Formula, Theory, Breaking Cu-I bond distance at the TS [Å], "Al–I distance in the transition state, forming bond [Å]", "Magnitude of the imaginary vibrational wavenumber at the saddle point, slab kept rigid [cm^-1]", "q_ads(TS), net Bader charge [e]", ZPE(TS) − ZPE(reactant state) [eV]
the reaction Al(C2H5)2* + CuI* → Al(C2H5)2I* + Cu* on Al/Cu-terminated η2-CuAl(001) (axes b < c < a), rev-vdW-DF2, 3.88, 4.18, 24, -1.09, -0.01